| Crystal | Case | Method | Remark | Energy released per atom when isolated adatoms aggregate into the cluster (positive if exothermic) [eV] | Energy required to detach a single atom from the cluster onto the bare surface as an isolated adatom [eV] | Excess energy per atom relative to the bulk metal [eV] | Average binding energy per atom of the supported cluster, free-atom reference (positive = bound) [eV] | Energy cost of dividing into two surface-bound clusters with 4 and 2 atoms [eV] | Energy cost of dividing into two surface-bound clusters with 3 and 3 atoms [eV] |
|---|---|---|---|---|---|---|---|---|---|
| a 6-atom Ru cluster on bare TiN(100) | lowest form found, unreacted with the surface | RPBE | the same calculation in r2SCAN+rVV10 missed its lab check | 1.12 | 1.15 | 1.71 | 4.26 | 2.35 | 2.49 |